DFT results

When Cd4TeSe3 (No. 215) is calculated with DFT (PBEsol), the VRH shear modulus G is 14.69 GPa, the aggregate Young's modulus Y (VRH) is 40.07 GPa, the elastic stiffness coefficient c11 is 60.52 GPa, the elastic stiffness coefficient c12 is 43.30 GPa and the elastic stiffness coefficient c44 is 21.01 GPa.